Simulation summary

We ran DFT-r2SCAN on Ag7Au4Sb (C2/m) and found that its electronic density of states at the Fermi level N(EF) is 0.26 per eV per atom.
When Y2NbB6 (P6/mmm) is calculated with DFT-r2SCAN, the electronic density of states at the Fermi level N(EF) is 0.21 per eV per atom.
When Sc2V4Co3C3 (C2/c) is calculated with DFT-r2SCAN, the electronic density of states at the Fermi level N(EF) is 0.51 per eV per atom.
When SrPdGeSi2 (I4mm) is calculated with DFT-r2SCAN, the electronic density of states at the Fermi level N(EF) is 0.32 per eV per atom.
When Y2MgIr2 (Immm) is calculated with DFT-r2SCAN, the electronic density of states at the Fermi level N(EF) is 0.46 per eV per atom.
We ran DFT-r2SCAN on ordered Hf0.5Zr0.5TiP (I4mm) and found that its electronic density of states at the Fermi level N(EF) is 0.42 per eV per atom.
When Mg2IrIn (P4/mmm) is calculated with DFT-r2SCAN, the electronic density of states at the Fermi level N(EF) is 0.30 per eV per atom.
We ran DFT-r2SCAN on La2ScPt4Zn3 (P-4m2) and found that its electronic density of states at the Fermi level N(EF) is 0.49 per eV per atom.
We ran r²SCAN+rVV10 on IrNb9S20 (P-1) and found that its electronic density of states at the Fermi level N(EF) is 0.31 per eV per atom.
When BaSrAuGe2Si (Fmmm) is calculated with DFT-r2SCAN, the electronic density of states at the Fermi level N(EF) is 0.15 per eV per atom.
When Y2Ni9In (Cmmm) is calculated with DFT-r2SCAN, the electronic density of states at the Fermi level N(EF) is 0.72 per eV per atom.
We ran DFT-r2SCAN on In6Ga2Sn (C2/m) and found that its electronic density of states at the Fermi level N(EF) is 0.46 per eV per atom.
We ran DFT-r2SCAN on Y4Cu3Zn (Pmmm) and found that its electronic density of states at the Fermi level N(EF) is 0.55 per eV per atom.
When Ag2ZrTi2S6 (P-31m) is calculated with DFT-r2SCAN, the electronic density of states at the Fermi level N(EF) is 0.45 per eV per atom.
We ran DFT-r2SCAN on ScIrB4 (Pbam) and found that its electronic density of states at the Fermi level N(EF) is 0.22 per eV per atom.
When Sc5Rh2Ga5 (Immm) is calculated with DFT-r2SCAN, the electronic density of states at the Fermi level N(EF) is 0.72 per eV per atom.
We ran r²SCAN+rVV10 on BaAsF (C2/m) and found that its electronic density of states at the Fermi level N(EF) is 0.11 per eV per atom.
We ran DFT-r2SCAN on CoRuGa2 (P4/mmm) and found that its electronic density of states at the Fermi level N(EF) is 0.43 per eV per atom.
We ran r²SCAN+U on K3Fe5F15 (Pbam) and found that its electronic density of states at the Fermi level N(EF) is 0.35 per eV per atom.
When ScHf2Pt3 (Pmmn) is calculated with DFT-r2SCAN, the electronic density of states at the Fermi level N(EF) is 0.52 per eV per atom.
We ran DFT-r2SCAN on Ba2IrGa3 (P63/mmc) and found that its electronic density of states at the Fermi level N(EF) is 0.62 per eV per atom.
When Nb5RuIr4 (P4/mmm) is calculated with DFT-r2SCAN, the electronic density of states at the Fermi level N(EF) is 0.84 per eV per atom.
We ran DFT-r2SCAN on BaPtSn2Si (I4mm) and found that its electronic density of states at the Fermi level N(EF) is 0.30 per eV per atom.
We ran DFT-r2SCAN on Ca2Pt2InGe3 (Cm) and found that its electronic density of states at the Fermi level N(EF) is 0.36 per eV per atom.
When Ca4In5Sn2 (P2/m) is calculated with DFT-r2SCAN, the electronic density of states at the Fermi level N(EF) is 0.50 per eV per atom.
We ran r²SCAN+rVV10 on Ba3SrAs3 (P213) and found that its electronic density of states at the Fermi level N(EF) is 1.09 per eV per atom.
When Zr3Cu4Ga4 (Immm) is calculated with DFT-r2SCAN, the electronic density of states at the Fermi level N(EF) is 0.31 per eV per atom.
We ran r²SCAN+rVV10 on Tl3MnPu2Se6 (C2/m) and found that its electronic density of states at the Fermi level N(EF) is 0.27 per eV per atom.
When Nb3WMo6 (P21/m) is calculated with DFT-r2SCAN, the electronic density of states at the Fermi level N(EF) is 0.43 per eV per atom.
We ran DFT-r2SCAN on LaEuPt2Ge4 (Amm2) and found that its electronic density of states at the Fermi level N(EF) is 0.54 per eV per atom.
We ran DFT-r2SCAN on MgWNi14 (P4/mmm) and found that its electronic density of states at the Fermi level N(EF) is 0.92 per eV per atom.
We ran DFT-r2SCAN on Ti4WIr (P-3m1) and found that its electronic density of states at the Fermi level N(EF) is 1.09 per eV per atom.